Simulation summary

MoIr (P4/mmm, No. 123) by PBEsol+DMFT -> largest local d moment surviving at long times in the paramagnet 0.076 μB, largest instantaneous d-shell moment m_inst 1.754 μB, QP mass enhancement 1.069